Computed values

At the HSE level, Sc2GeO5 [C2/c] (uniaxially strained by +1% along [010]) shows a calculated electronic band gap of 6.14 eV.

According to HSE, Ti2S (titanium sulfide) [P6_3/mmc] has a compression modulus of 145 GPa.